First-principles data

Calculations on the reaction Si2H6(g) → SiH3* + SiH3* (dissociative adsorption; the two halves go to the two atoms of one dimer) at whichever two nearby dimer atoms give the lowest path (bare Si and bare Si) on clean Si(001)-2×1 (2.36 nm² cell) with r²SCAN+rVV10 yield a smaller of the two new Si–Si bond distances in the product structure of 2.34 Å and a d(Si–Si) in the product, longer of two new bonds of 2.35 Å.